Calculated properties

## monoclinic potassium uranium telluride (K2UTe3) [#12]
r²SCAN+rVV10 results
elastic stiffness C46: 8.1 GPa

## Hf2TiNi2Pt2As4 [Pm]
r2SCAN results
elastic stiffness C46: -5.6 GPa

## triclinic CaNi2(P2O7)2 [#1]
r²SCAN+U results
elastic stiffness C44: 43.7 GPa
elastic stiffness C55: 38.6 GPa
elastic stiffness C66: 32.8 GPa
elastic stiffness C14: 1.6 GPa
elastic stiffness C15: 0.2 GPa
elastic stiffness C16: 3.2 GPa

## orthorhombic Ba-In-Sn compound Ba4InSn3 [#25]
r2SCAN results
elastic stiffness C44: 12.9 GPa
elastic stiffness C55: 13.2 GPa
elastic stiffness C66: 28.7 GPa

## cubic scandium aluminum carbide (Sc6Al2C) [#225]
r2SCAN results
elastic stiffness C11: 134 GPa
elastic stiffness C12: 50.2 GPa
elastic stiffness C44: 71.2 GPa

## monoclinic NH4NaMnP2O7·3H2O [#9]
r²SCAN+U results
elastic stiffness C46: 2.7 GPa

## C8H10N4O5 [P-1]
r²SCAN+rVV10 results
elastic stiffness C24: 0.8 GPa
elastic stiffness C25: -0.6 GPa
elastic stiffness C26: -1.6 GPa
elastic stiffness C34: 2.4 GPa
elastic stiffness C35: 3.0 GPa
elastic stiffness C36: -2.2 GPa

## orthorhombic La-Cu-Zn compound La3CuZn3 [#44]
r2SCAN results
elastic stiffness C44: 23.0 GPa
elastic stiffness C55: 2.7 GPa
elastic stiffness C66: 21.9 GPa

## monoclinic Th(SO4)(TeO3) [#14]
r²SCAN+rVV10 results
elastic stiffness C46: -8.1 GPa

## Li3In(BO3)2 [P21/c]
r2SCAN results
elastic stiffness C46: -7.1 GPa

## CaB8O11(OH)4 [P21]
r2SCAN results
elastic stiffness C11: 60.7 GPa
elastic stiffness C12: 6.5 GPa
elastic stiffness C13: 12.9 GPa
elastic stiffness C22: 53.7 GPa
elastic stiffness C23: 25.6 GPa
elastic stiffness C33: 169 GPa

## monoclinic C12H12AlCl2N [#4]
r²SCAN+rVV10 results
elastic stiffness C46: -0.8 GPa